Simulation summary

According to r2SCAN+rVV10, Fm-3m Ir(111) on P6/mmm TaB2(0001) has a work of separation per unit area of 6.49 J/m^2, a d_min (film–substrate) of 2.52 Å and a contact potential difference Φ(Ir) − Φ(TaB₂) of 0.739 eV.
According to r2SCAN+rVV10, a La₂BiO₂(103) (I4/mmm)/Rb₂O(111) (Fm3̄m) junction (remark: this method failed a lab check: work of separation) has a work of separation per unit area of 0.368 J/m^2.